Computed values

formula  symmetry  system  theory  remark  net unpaired spin inside the atomic Voronoi polyhedron [electrons]
o-HfO₂  Pca2₁  Si incorporated on the Hf sublattice complexed with Si incorporated on the Hf sublattice (Si_Hf–Si_Hf), charge +1, spin 1/2, about C1 symmetry, nucleus: Si with 4 O at 1.64 to 1.67 Å, part of the defect, 2.84 Å from the atom with the most spin  r2SCAN on HSE06 geometries  a lower, rearranged state exists; the electron may be partly the host's own  -0.004